DFT results

| Formula | Space group | Theory | Result |
|---|---|---|---|
| Zr3Co2In3 | P-62m, no. 189 | DFT-PBEsol | density of states N(E) averaged over approximately EF ± 0.2 eV 0.532 states/eV per atom; shear modulus (VRH average) 63.41 GPa; Young's modulus (Voigt–Reuss–Hill average) 163.3 GPa; c11 214.7 GPa; c12 88.74 GPa; c13 93.44 GPa |
| MoCu | P4/mmm, no. 123 | SCAN | density of states N(E) averaged over approximately EF ± 0.2 eV 0.688 states/eV per atom; average vF 5.850 10⁵ m/s |
| NbNi2 | Immm | DFT-PBEsol | density of states N(E) averaged over approximately EF ± 0.2 eV 0.728 states/eV per atom; average vF 3.863 10⁵ m/s |
| NbAuAl | I4mm, no. 107 | DFT (LDA) | density of states N(E) averaged over approximately EF ± 0.2 eV 0.568 states/eV per atom; average vF 3.794 10⁵ m/s; energy relative to the P63/mmc phase -11.23 meV per atom |
| Ti2TaZn | P4/mmm, no. 123 | OFR2 | density of states N(E) averaged over approximately EF ± 0.2 eV 1.329 states/eV per atom; average vF 2.834 10⁵ m/s |
| IrCoAl2 | Fm-3m, no. 225 | HISS | density of states N(E) averaged over approximately EF ± 0.2 eV 0.201 states/eV per atom; average vF 4.493 10⁵ m/s |
| V2PdGa | P4/mmm | MS-PBEl | density of states N(E) averaged over approximately EF ± 0.2 eV 0.917 states/eV per atom; average vF 3.348 10⁵ m/s |
| Mo2Sn3Si | Fmm2 | DFT-PBEsol | density of states N(E) averaged over approximately EF ± 0.2 eV 0.439 states/eV per atom; shear modulus (VRH average) 86.54 GPa; Young's modulus (Voigt–Reuss–Hill average) 215.5 GPa; Poisson's ratio (Voigt–Reuss–Hill average) 0.245; longitudinal sound speed in the polycrystalline material 5.530 km/s; vt (polycrystal) 3.214 km/s |
| Au5Si | P-62m | DFT-r2SCAN | density of states N(E) averaged over approximately EF ± 0.2 eV 0.349 states/eV per atom; unscreened plasma energy averaged over polarisation directions 6.815 eV; ωp (basal plane) 6.566 eV; c-axis unscreened plasma energy 7.289 eV; direction-averaged resistivity scaling figure of merit (ρ0λ) 10.28 10⁻¹⁶ Ω m²; basal-plane ρλ 10.86 10⁻¹⁶ Ω m² |
| In3AlN3Sb | Cm, no. 8 | DFT (LDA) | density of states N(E) averaged over approximately EF ± 0.2 eV 0.055 states/eV per atom |
| Nb3In | Cmmm, no. 65 | optB86b-vdW | density of states N(E) averaged over approximately EF ± 0.2 eV 1.008 states/eV per atom; average vF 4.190 10⁵ m/s |
| Zr2SSeTe2 | P3m1 | HSE06+D3(BJ) | density of states N(E) averaged over approximately EF ± 0.2 eV 0.115 states/eV per atom; shear modulus (VRH average) 29.14 GPa; Young's modulus (Voigt–Reuss–Hill average) 70.02 GPa; c11 102.7 GPa; c12 19.32 GPa; c13 14.33 GPa |